First-principles data

Crystal  Symmetry  System  Method  Calculated minimum direct energy gap [eV]  experimental value
KCl  -  -  PBE0  7.348  band gap = 8.4 eV (direct)
wurtzite GeC  P63mc  +2% biaxial strain in the (0001) plane  B3LYP  4.066  -
CsAu  Pm-3m  -  AM05  1.475  -
zinc-blende ZnO  -  +1.5% biaxial strain parallel to (001), zero out-of-plane strain  GW (G0W0@PBE)  1.676  unstrained ZnO (zinc blende, F-43m): band gap = 3.27 eV
CaF2  Fm-3m  +3% biaxial strain in the (001) plane  PBE0@PBE  10.08  unstrained CaF2 (fluorite, Fm-3m): smallest direct gap = 11.7 eV (single crystal, Γ15-Γ1 interband transition, above exciton peak, reflection spectra)
rhombohedral Al4C3  -  at a pressure of 12 GPa  LDA (VWN)  1.990  -
AlB3N4  P-43m  strained +2.25% in shear between [110] and [001]  GW (G0W0@PBE)  4.992  -
rock-salt SrS  -  +1.2% [111] uniaxial strain  GW (G0W0@PBE)  4.392  unstrained SrS (NaCl type, Fm-3m): smallest direct gap = 4.83 eV (single crystal, 2 K, direct gap at X point)